Computed values

| compound | symmetry | system | functional | remark | result |
|---|---|---|---|---|---|
| CrRh4Ga3 | No. 166 | neutral Ga vacancy (V_Ga) (14-fold site), 32-atom host supercell, chemical potentials taken from the elemental phases | PBEsol | - | ΔE_f 2.43 eV |
| CoSeBr | No. 12 | 2D sheet, 3 monolayers | HISS | - | electron band mass 0.45 m0 |
| Nb4O5 | No. 137 | Cu atom occupying a Nb lattice site (Cu_Nb), substitution level 1/16 | PBEsol | - | energy of substitution 3.42 eV |
| K3Ag3SbAs | R3m | - | r2SCAN | - | V/N 29.4 Å^3/atom |
| MnFePtAl3 | I4/mmm | - | PET-OMat-S (machine-learned potential) | - | V/N 12.9 Å^3/atom |
| KHSe3 | No. 2 | - | HISS | - | calculated lowest direct bandgap 2.069 eV |
| La5As4Bi | No. 166 | neutral La vacancy (V_La) (site 1 of 3), calculated in a cell of 40 atoms | SOGGA | - | N(E) within ~0.4 eV of E_F 0.456 states/eV per atom |
| Co2NiAl4 | R3m | - | r2SCAN | - | formation energy -0.23 eV atom⁻¹ |
| Rb2CdSnCl6 | R-3 | (10-10) surface, 6.6 Å film | PBEsol | - | IP 5.60 eV |
| Sc2MnRh3 | No. 164 | - | PBEsol | - | bulk modulus B 165 GPa |
| TaMo2CN2 | P-6m2 | (11-20) surface, 5.8 Å film | PBEsol | - | surface energy γ 3.20 J m-2 |
| PtCoO2 | No. 166 | - | r2SCAN | doubtful | N(E) within ~0.4 eV of E_F 0.198 states/eV per atom |
| Cu3SbTeSe3 | No. 8 | - | SG4 | doubtful: it includes the strain energy of another functional's geometry | formation energy -0.09 eV atom⁻¹ |
| MgY2Pd3Al4 | No. 115 | Cu atom occupying a Pd lattice site (Cu_Pd) (8-fold site), substitution level 1/12 | r2SCAN | - | N(E) within ~0.4 eV of E_F 0.548 states/eV per atom |
| MgRuAs | No. 129 | - | HSEsol | - | N(E) within ~0.4 eV of E_F 0.380 states/eV per atom |
| Gd2B3C2 (010) surface | No. 65 | 13.6-Å-thick slab | PBEsol | - | work function 5.33 eV |
| Sc2AsO | No. 166 | - | HISS | - | N(E) within ~0.4 eV of E_F 0.303 states/eV per atom |
| ZrPt2Se5Te | Cm | sheet, 2 layers | optB88-vdW | - | hole effective mass m_h* harmonically averaged over directions 0.690 m0 |
| Co2Ni3Al2 (100) surface | No. 12 | 11.2-Å-thick slab | HSE06 | - | N(E) within ~0.2 eV of E_F 0.222 states/eV per atom; spin polarization P close to the Fermi level -13.43 % |
| Zr5Sb3S | P-31m | neutral Zr vacancy (17-fold site), 54-atom cell | r2SCAN | - | N(E) within ~0.4 eV of E_F 0.534 states/eV per atom |
| HfFeIr2Co2Ga2 | No. 115 | - | r2SCAN | - | magnetic moment per atom 0.73 μ_B/atom |
| RuAg2Zn5 | No. 12 | Ga atom occupying a Zn lattice site (Ga_Zn) (next to 4 Ru and 8 Zn), substitution level 1/20 | r2SCAN | - | energy of substitution 0.03 eV |
| ReOF2 | - | Bi atom occupying a Re lattice site (Bi_Re) in a sheet, substitution level 1/8 | r²SCAN+rVV10 | - | calculated energy separation between the highest filled and lowest empty states 0.193 eV |
| VCr8 (100) surface | No. 139 | 8.5-Å-thick slab | HSE06 | doubtful: it includes the strain energy of another functional's geometry | surface energy γ 4.14 J m-2 |
| Sr2CaPd3Sb4 | No. 115 | neutral Sb antisite on the Pd site (Sb_Pd) (5-fold site), calculated in a cell of 30 atoms | HSE03 | - | N(E) within ~0.4 eV of E_F 0.369 states/eV per atom |
| barium metatantalate (BaTa2O6) | No. 162 | (11-20) facet, 5.3-Å-thick slab | r2SCAN | - | mean distance to the closest neighbouring atom 1.961 Å; film thickness (nucleus to nucleus) 4.357 Å; minimum nearest-neighbour distance 1.800 Å |
| TaCo2P2 | No. 164 | Te atom occupying a P lattice site (Te_P), substitution level 1/12 | r2SCAN | - | N(E) within ~0.4 eV of E_F 0.578 states/eV per atom |
| MgLa3Ag4 | No. 123 | neutral Ag vacancy (V_Ag) (13-fold site), 32-atom host supercell, chemical potentials taken from the elemental phases | r2SCAN | doubtful: the cell's symmetry or starting geometry may have kept it from a lower structure | ΔE_f 0.88 eV |
| Sr2MnTe2F2 | No. 115 | neutral Sr antisite on the Mn site (Sr_Mn), 28-atom host supercell, chemical potentials taken from the elemental phases | mBEEF | doubtful: it includes the strain energy of another functional's geometry | ΔE_f -0.89 eV |
| YAg6Al4 | P-6m2 | Pb substituting for Ag (4-fold site), 1 in 18 | PBEsol | - | N(E) within ~0.4 eV of E_F 0.275 states/eV per atom |
| Cs3ClBr2 | P-3m1 | (10-10) surface, 17.4 Å film | r²SCAN+SOC | doubtful: it includes the strain energy of another functional's geometry | surface energy γ 0.24 J m-2 |
| BaMg2Ag4Zn | No. 166 | Pt atom occupying an Ag lattice site (Pt_Ag) (13-fold site), substitution level 1/16 | PBEsol | - | N(E) within ~0.4 eV of E_F 0.424 states/eV per atom |